At the r2SCAN+U level, monoclinic Cl3 Fe1 Rb1 (C2/c, monoclinic) shows an average vibrational frequency of the rubidium atoms of 51 cm-1, an average vibrational frequency of the iron atoms of 157 cm-1 and an average vibrational frequency of the chlorine atoms of 152 cm-1.
According to r2SCAN+U, rhombohedral Co1 O6 Sc2 Ti1 (R3, rhombohedral) has an average vibrational frequency of the cobalt atoms of 196 cm-1, an average vibrational frequency of the scandium atoms of 278 cm-1, an average vibrational frequency of the titanium atoms of 321 cm-1 and an average vibrational frequency of the oxygen atoms of 431 cm-1.
At the r²SCAN level, monoclinic O4 Sc1 Ta1 (P21/c, monoclinic) shows an average vibrational frequency of the scandium atoms of 268 cm-1, an average vibrational frequency of the tantalum atoms of 170 cm-1 and an average vibrational frequency of the oxygen atoms of 447 cm-1.
According to r²SCAN, tetragonal Ag2 Ba2 F2 S1 Se1 (P4mm, tetragonal) has an average vibrational frequency of the silver atoms of 66 cm-1, an average vibrational frequency of the barium atoms of 99 cm-1, an average vibrational frequency of the selenium atoms of 124 cm-1, an average vibrational frequency of the sulfur atoms of 185 cm-1 and an average vibrational frequency of the fluorine atoms of 228 cm-1.
According to r²SCAN, norsethite BaMg(CO3)2 (R-3c, rhombohedral) has an average vibrational frequency of the barium atoms of 92 cm-1, an average vibrational frequency of the magnesium atoms of 319 cm-1, an average vibrational frequency of the carbon atoms of 1018 cm-1 and an average vibrational frequency of the oxygen atoms of 498 cm-1.
According to r²SCAN, tetragonal La1 Mg1 Si2 (I41/amd, tetragonal) has an average vibrational frequency of the lanthanum atoms of 110 cm-1, an average vibrational frequency of the magnesium atoms of 219 cm-1 and an average vibrational frequency of the silicon atoms of 260 cm-1.
At the r²SCAN level, Pb2ZrTiO6 (P4mm) shows an average vibrational frequency of the lead atoms of 69 cm-1, an average vibrational frequency of the zirconium atoms of 224 cm-1, an average vibrational frequency of the titanium atoms of 328 cm-1 and an average vibrational frequency of the oxygen atoms of 372 cm-1.
At the r2SCAN+rVV10 level, demicheleite-(Br) (BiSBr) (Pnma) shows an average vibrational frequency of the bismuth atoms of 76 cm-1, an average vibrational frequency of the sulfur atoms of 243 cm-1 and an average vibrational frequency of the bromine atoms of 91 cm-1.
At the r²SCAN level, CaZr(SO4)3 (R3c) shows an average vibrational frequency of the calcium atoms of 234 cm-1, an average vibrational frequency of the zirconium atoms of 230 cm-1, an average vibrational frequency of the sulfur atoms of 695 cm-1 and an average vibrational frequency of the oxygen atoms of 499 cm-1.
At the r²SCAN level, orthorhombic Be1 Cd3 O4 (Pmn21, orthorhombic) shows an average vibrational frequency of the cadmium atoms of 122 cm-1, an average vibrational frequency of the beryllium atoms of 601 cm-1 and an average vibrational frequency of the oxygen atoms of 427 cm-1.
At the r²SCAN level, monoclinic O6 Pt2 Sr3 (C2/c, monoclinic) shows an average vibrational frequency of the strontium atoms of 139 cm-1, an average vibrational frequency of the platinum atoms of 174 cm-1 and an average vibrational frequency of the oxygen atoms of 421 cm-1.
At the r²SCAN level, orthorhombic Cr1 Ga1 O8 Pt2 (Cmmm, orthorhombic) shows an average vibrational frequency of the platinum atoms of 214 cm-1, an average vibrational frequency of the gallium atoms of 217 cm-1, an average vibrational frequency of the chromium atoms of 308 cm-1 and an average vibrational frequency of the oxygen atoms of 500 cm-1.
At the r2SCAN+U level, trigonal Ge1 Ni1 O6 Pt1 (P-31c, trigonal) shows a first moment of the normalized phonon density of states of 390 cm-1, a Debye temperature θD from the average phonon frequency of 749 K, a maximum phonon gap of 61 cm-1, a phonon zero-point energy EZP of 72.6 meV per atom and a constant-volume specific heat capacity at 298 K of 0.389 kJ/(kg K).
According to r2SCAN+rVV10, wurtzite CdTe (P63mc, hexagonal) has an average vibrational frequency of the cadmium atoms of 95 cm-1 and an average vibrational frequency of the tellurium atoms of 107 cm-1.
At the r²SCAN level, orthorhombic Al4 Ba1 Na2 O16 Si4 (Iba2, orthorhombic) shows an average vibrational frequency of the sodium atoms of 173 cm-1, an average vibrational frequency of the barium atoms of 104 cm-1, an average vibrational frequency of the aluminum atoms of 491 cm-1, an average vibrational frequency of the silicon atoms of 601 cm-1 and an average vibrational frequency of the oxygen atoms of 508 cm-1.
At the r2SCAN+U level, hexagonal perovskite RbNiCl3 shows an average vibrational frequency of the rubidium atoms of 55 cm-1, an average vibrational frequency of the nickel atoms of 170 cm-1 and an average vibrational frequency of the chlorine atoms of 166 cm-1.
At the r²SCAN level, hexagonal Fe1 O8 Pt3 (P63mc, hexagonal) shows a first moment of the normalized phonon density of states of 392 cm-1, a Debye temperature θD from the average phonon frequency of 752 K, a maximum phonon gap of 33 cm-1, a phonon zero-point energy EZP of 72.9 meV per atom and a constant-volume specific heat capacity at 298 K of 0.284 kJ/(kg K).
At the r2SCAN+rVV10 level, rhombohedral Ge1 P2 Se6 (R3, rhombohedral) shows an average vibrational frequency of the germanium atoms of 148 cm-1, an average vibrational frequency of the phosphorus atoms of 366 cm-1 and an average vibrational frequency of the selenium atoms of 134 cm-1.
According to r²SCAN, monoclinic Ga2 O5 Ti1 (C2/c, monoclinic) has an average vibrational frequency of the gallium atoms of 221 cm-1, an average vibrational frequency of the titanium atoms of 292 cm-1 and an average vibrational frequency of the oxygen atoms of 460 cm-1.
At the r2SCAN+U level, rhombohedral Co3 Mg1 Ni1 O8 (R-3m, rhombohedral) shows an average vibrational frequency of the magnesium atoms of 340 cm-1, an average vibrational frequency of the nickel atoms of 219 cm-1, an average vibrational frequency of the cobalt atoms of 349 cm-1 and an average vibrational frequency of the oxygen atoms of 472 cm-1.
At the r2SCAN+rVV10 level, trigonal CaRe3(OH)3S4·3H2O (P-3, trigonal) shows an average vibrational frequency of the calcium atoms of 213 cm-1, an average vibrational frequency of the rhenium atoms of 211 cm-1, an average vibrational frequency of the oxygen atoms of 389 cm-1, an average vibrational frequency of the hydrogen atoms of 1649 cm-1 and an average vibrational frequency of the sulfur atoms of 297 cm-1.
According to r²SCAN, cubic Ba2 O6 W1 Zn1 (Fm-3m, cubic) has an average vibrational frequency of the barium atoms of 110 cm-1, an average vibrational frequency of the zinc atoms of 153 cm-1, an average vibrational frequency of the tungsten atoms of 195 cm-1 and an average vibrational frequency of the oxygen atoms of 403 cm-1.
According to r²SCAN, monoclinic K1 Na3 O5 W1 (C2/m, monoclinic) has an average vibrational frequency of the potassium atoms of 126 cm-1, an average vibrational frequency of the sodium atoms of 220 cm-1, an average vibrational frequency of the tungsten atoms of 194 cm-1 and an average vibrational frequency of the oxygen atoms of 431 cm-1.
According to r2SCAN+U, NiSb2O4 (P42/mbc) has an average vibrational frequency of the nickel atoms of 224 cm-1, an average vibrational frequency of the antimony atoms of 164 cm-1 and an average vibrational frequency of the oxygen atoms of 424 cm-1.